DFT results

Q: What does DFT-r2SCAN give for MnTi4Zr in C2/m?
A: The formation energy is -0.01 eV/atom.

Q: What does DFT-HSE06 give for La3B4 in Immm (remark: doubtful: it includes the strain energy of another functional's geometry)?
A: The formation energy is -0.34 eV/atom.

Q: What does DFT-r2SCAN give for PdTi2Si2 in P4/mbm?
A: The formation energy is -0.82 eV/atom.

Q: What does PET-OMat-S (machine-learned potential) give for Zn8Ag2Au3Cu in Pm?
A: The formation energy is -0.14 eV/atom.

Q: What does OFR2 give for Ni2Pd2Fe6CoMn in Pm (remark: doubtful: it includes the strain energy of another functional's geometry)?
A: The formation energy is 0.07 eV/atom.

Q: What does r2SCAN+rVV10 give for Fe2Al in I4/mmm (remark: doubtful: it includes the strain energy of another functional's geometry)?
A: The formation energy is -0.20 eV/atom.

Task: estimate the DFT-HSE06 result for PtNi2Si4 in R-3m (remark: doubtful: it includes the strain energy of another functional's geometry).
Answer: formation energy -0.52 eV/atom

Q: What does DFT-r2SCAN give for GaMg2 in P-62m?
A: The formation energy is -0.15 eV/atom.
In experiments on GaMg2 (P-62c), the formation enthalpy is -27.2 kJ/mol, or -0.0941 eV/atom (derived from measured fusion and liquid mixing enthalpies, fusion and mixing calorimetry).